Computed values

When the •Si≡C3 defect near the SiO2/4H-SiC(11-20) interface (0.8 Å into the 4H-SiC from interface 1, total charge 0, reaction: Si-H + HF → Si-F + H2) is calculated with DFT-r2SCAN (remark: one path at one site in one model; not checked against measurements), the initial-state energy relative to the isolated neutral passivated site and gas-phase HF is -0.25 eV, the saddle-point energy measured from the neutral passivated site and a gas-phase HF molecule at infinite separation is 1.72 eV, the FS energy vs. lone neutral passivated center and HF(g) is 0.30 eV and the asymptotic reaction energy (separated reactants to separated products) is -1.24 eV.
We ran DFT-HSE06 on a Si dangling bond (backed by two Si and one O) near the interface of HfSiO4 on Si(001) (0.6 Å into the Si from interface 2, the lower (001) face of Si against HfSiO4, total charge 0, reaction: Si-H + HF → Si-F + H2) (remark: one path at one site in one model; an end point may not be fully relaxed; the path dips below its start; not checked against measurements) and found that its initial-state energy relative to the isolated neutral passivated site and gas-phase HF is -0.09 eV.